Calculated properties

Task: estimate the r²SCAN result for strontium copper oxychloride in I4/mmm, #139 (at 600 K).
Answer: median speed (heat carriers along the worst direction) 1.2 km/s and median lifetime (heat carriers along the worst direction) 2.7 ps

Task: estimate the r2SCAN+rVV10 result for KLaTe2 in R-3m.
Answer: mean on site force constant (K) 29 N/m, mean on site force constant (La) 94 N/m and mean on site force constant (Te) 65 N/m

Task: estimate the r²SCAN result for Ag5O4PSe in P4/nmm, #129.
Answer: formation energy -0.97 eV/atom

Task: estimate the r²SCAN result for CoMn2Ti2S8 (cobalt manganese titanium sulfide) in C2/m, #12 (at 300 K).
Answer: frequency below which heat is carried (50%) 62 cm-1 and frequency below which heat is carried (90%) 143 cm-1